We ran GGA-PBE on ZrN(10-10) in P6_3/mmc, hexagonal (11.0 Å thick film) (remark: doubtful: it includes the strain energy of another functional's geometry) and found that its surface formation energy is 1.5 J/m².